First-principles data

Formula, System, Method, Remark, Result
baddeleyite-type HfO₂, "Al substitutional on Hf, net spin 1 μB at charge 0 and 0 μB at charge -1", DD-r²SCAN, the same atoms are lower as another defect, mass-weighted structural difference ΔQ = (Σ mi ΔR_i²)^½ between charge states 0 and -1 3.51 amu^½ Å; peak atomic displacement for the 0/-1 charge-state pair 0.24 Å
beta-Si₃N₄, "Si antisite on the N site, on the N site with 3 Si neighbours at a mean 1.73 Å, net spin 1 μB at charge 0 and 0 μB at charge -1, in a metastable form at charge -1", r2SCAN, one charge is never the lowest (negative U), mass-weighted structural difference ΔQ = (Σ mi ΔR_i²)^½ between charge states 0 and -1 0.94 amu^½ Å; peak atomic displacement for the 0/-1 charge-state pair 0.14 Å
diamond cubic Si, "Ge-vacancy complex, net spin 1 μB at charge -1 and 0 μB at charge -2, in a metastable form at charge -1", r2SCAN, one charge would lose its carrier to a band, mass-weighted structural difference ΔQ = (Σ mi ΔR_i²)^½ between charge states -1 and -2 6.00 amu^½ Å; peak atomic displacement for the -1/-2 charge-state pair 0.73 Å